Calculated properties

formula  space group  case  functional  cleaving energy [J/m2]
YHBrI  P63mc  sheet, 4 layers  PET-OMat-S+D3(BJ) (machine-learned potential)  0.3
GaS (gallium(II) sulfide)  C2/m, No. 12  ultrathin sheet, 1 monolayer  rVV10  0.3
UNI  P4/nmm, No. 129  ultrathin sheet, thickness of 2 layers  r2SCAN+D3(BJ)  0.3
ZrP2O6F2  P-3m1, No. 164  ultrathin sheet, thickness of 3 layers  r2SCAN+D3(BJ)  0.3
MnSeF  P3m1  sheet, 3 layers  rVV10  0.4
bulk Janus 2H-MoSSe  -  ultrathin sheet, 1 monolayer  PET-OMat-S+D3(BJ) (machine-learned potential)  0.5
In6Ga2TeSe7  Cm, No. 8  ultrathin sheet, 1 monolayer  HSE06+D3  0.2
Hf2S3Te  C2/m, No. 12  ultrathin sheet, 1 monolayer  r2SCAN+D3(BJ)  0.3